{"compound": "InGaZnO4", "space_group": "P2/m", "system": "Fe on Ga's site, Ga and Zn ordered in rows, charge 0, spin 5/2, about Cs symmetry, nucleus: In with 6 O at 2.15 to 2.21 Å, 3.62 Å from the atom with the most spin, mean of 2 alike", "method": "PBEsol on HSE06 geometries", "remark": "the isotropic part lacks core polarization", "A_iso(¹¹⁵In) [MHz]": 7.89, "b(¹¹⁵In) (A∥ = a + 2b) [MHz]": 0.86}
{"compound": "bixbyite indium(III) oxide", "system": "indium–oxygen divacancy (V_In–V_O), charge 0, spin 1/2, on the In site with 6 O at a mean 2.19 Å, about C1 symmetry, nucleus: In with 6 O at 2.05 to 2.28 Å, 2.28 Å from the atom with the most spin", "method": "DD-PBE0 on HSE06 geometries", "remark": "this charge is never the stable one; the isotropic part lacks core polarization", "A_iso(¹¹⁵In) [MHz]": -53.2, "b(¹¹⁵In) (A∥ = a + 2b) [MHz]": -2.07}